Computed values

isolated Si adatom on single-layer hexagonal BN by transition-state theory on PBEsol with r²SCAN+rVV10's prefactor (remark: the same calculation in r2SCAN+rVV10 missed its lab check on barriers) -> adatom hop rate per path along the easy diffusion direction at 25 °C 2900 s⁻¹, adatom hop rate per path along the easy diffusion direction at 100 °C 250000 s⁻¹, adatom hop rate per path along the easy diffusion direction at 250 °C 4.1e+07 s⁻¹, adatom hop rate per path along the easy diffusion direction at 400 °C 7e+08 s⁻¹
isolated Au_ad on W(110) (biaxial tension, ε = 3%) by transition-state theory on PBEsol with r²SCAN+rVV10's prefactor (remark: not checked against measurements) -> adatom hop rate per path along the easy diffusion direction at 25 °C 2.9e+07 s⁻¹, adatom hop rate per path along the easy diffusion direction at 100 °C 2.4e+08 s⁻¹, adatom hop rate per path along the easy diffusion direction at 250 °C 2.6e+09 s⁻¹, adatom hop rate per path along the easy diffusion direction at 400 °C 1e+10 s⁻¹
isolated Mn_ad on Cu(110) (biaxial tension, ε = 1.5%) by transition-state theory on PBEsol with r²SCAN+rVV10's prefactor (remark: not checked against measurements) -> adatom hop rate per path along the easy diffusion direction at 25 °C 5e+09 s⁻¹, adatom hop rate per path along the easy diffusion direction at 100 °C 1.6e+10 s⁻¹, adatom hop rate per path along the easy diffusion direction at 250 °C 6.4e+10 s⁻¹
Pd adatom on Ru(0001) by transition-state theory on r²SCAN+rVV10 (remark: this method missed its lab check on barriers; the program warned about an electronic state) -> adatom hop rate per path along the easy diffusion direction at 25 °C 3.2e+09 s⁻¹, adatom hop rate per path along the easy diffusion direction at 100 °C 1.1e+10 s⁻¹, adatom hop rate per path along the easy diffusion direction at 250 °C 4.9e+10 s⁻¹
isolated Pd adatom on the clean (010) surface of NiSi (space group Pnma, shortest axis b) by transition-state theory on RPBE with r²SCAN+rVV10's prefactor (remark: the same calculation in r2SCAN+rVV10 missed its lab check on barriers; probably depends on the cell's size; the thin slab distorts; the surface is metastable, as it has a lower form) -> adatom hop rate per path along the easy diffusion direction at 25 °C 230000 s⁻¹, adatom hop rate per path along the easy diffusion direction at 100 °C 6.4e+06 s⁻¹, adatom hop rate per path along the easy diffusion direction at 250 °C 2.8e+08 s⁻¹, adatom hop rate per path along the easy diffusion direction at 400 °C 2.3e+09 s⁻¹